Mg on Al's site next to Si on Al's site in wurtzite AlN (space group P63mc) (charge 0, C1 symmetry, atom: the defect's Si, with 4 N as neighbours) was studied in RPBE at r2SCAN's lattice, where its highest local vibrational mode (LVM) frequency with only this atom allowed to move equals 581 cm⁻¹.
Sc on Hf's site next to Si on Hf's site in monoclinic HfO2 (space group P21/c) (charge -2, C1 symmetry, atom: the defect's Si, with 3 O as neighbours) was studied in DFT (r2SCAN), where its highest local vibrational mode (LVM) frequency with only this atom allowed to move equals 574 cm⁻¹, its ν̃_E (intermediate-stiffness axis, all other atoms fixed) equals 525 cm⁻¹ and its Einstein-oscillator wavenumber ν̃_E for one atom vibrating along its axis of smallest force constant in an otherwise rigid lattice equals 443 cm⁻¹.